Simulation summary

crystal & space group & system & method & result \\
\hline
Ga$_{2}$InSeTe$_{2}$ & Cm, #8 & -3% biaxial strain in the (001) plane & rVV10 & E(ε) − E(0) 10.19 meV atom⁻¹; average in-plane stress (σ$_{xx}$ + σ$_{yy}$)/2 (tensile > 0) -1.429 GPa \\
BaINSr & P6$_{3}$mc, #186 & - & HSE06 & theoretical min. direct gap 2.599 eV \\
TiSnPtS6 & R3 & -1.2% biaxial strain in the (0001) plane & LDA & E(ε) − E(0) 2.487 meV atom⁻¹; average in-plane stress (σ$_{xx}$ + σ$_{yy}$)/2 (tensile > 0) -1.649 GPa \\
ordered Si$_{0.1}$Ge$_{0.9}$ & I$\bar{4}$m2, #119 & +0.8% uniaxial strain along [110] & r²SCAN & cell volume per atom 22.6 Å³ per atom \\
BrCs$_{2}$F$_{5}$KMo & I4mm, #107 & +3% biaxial strain in the (001) plane & r²SCAN & highest spin magnetic moment among all atomic sites 1.953 μ_B; E(ε) − E(0) 6.171 meV atom⁻¹; average in-plane stress (σ$_{xx}$ + σ$_{yy}$)/2 (tensile > 0) 1.300 GPa \\
ordered Rb$_{2}$Se$_{0.5}$Te$_{0.5}$ & R$\bar{3}$m, #166 & - & HSE06 & theoretical E$_{gap}$ 2.55 eV \\
Co$_{6}$In$_{2}$Sc$_{3}$Zn & C2/m, #12 & - & GGA-PBEsol & N(E) within ~0.4 eV of E$_{F}$ 0.861 states/eV per atom; polycrystalline shear modulus in the Voigt-Reuss-Hill approximation 64.32 GPa; E$_{VRH}$ 168.5 GPa; ν (Hill average) 0.310; v$_{L}$ (polycrystal) 5.451 km/s; polycrystalline shear wave velocity 2.859 km/s \\
GeNi$_{2}$SbY & Fmm2, #42 & - & GGA-PBEsol & lattice parameter a 5.799 angstrom; unit-cell edge length b 5.810 angstrom; cell parameter along the c axis 10.24 angstrom; mass per unit volume 7.716 g cm⁻³; average nearest-neighbor distance 2.506 angstrom; mean interatomic distance between antimony and its 5 nearest neighbouring atoms 2.513 angstrom \\